Calculated properties

Compound & Theory & Remark & D-band centre of top-layer Nb relative to the Fermi level [eV] \\
\hline
one-atom-thick Nb film lattice-matched to Ta(110) & r2SCAN+rVV10 & the added element's arrangement is assumed & 0.98 \\